Computed values

1. Al3 Pt2, (10-10) film, ≈11 Å thick, Al → Si substitution at the outermost Al sites: PBEsol average distance from each atom to its closest neighbor 2.459 Å, out-of-plane distance between the outermost atoms 9.364 Å, nearest-neighbour separation between a substitutional atom and the host film 2.366 Å
2. Ta₂O₅ (tantalum pentoxide) (Pbam, #55): HSE06@PBE calculated energy band gap 4.77 eV; vs expt.: Ta2O5 (phase not stated): band gap = 4.0 eV (n-type)
3. ZrB12 (Fm-3m): r2SCAN (remark: doubtful: it includes the strain energy of another functional's geometry) formation enthalpy -0.23 eV per atom
4. Mg3ICl5 (P31m), neutral Cu interstitial, 27-atom cell, from the pure elements: r²SCAN+D3(BJ) defect formation energy 3.81 eV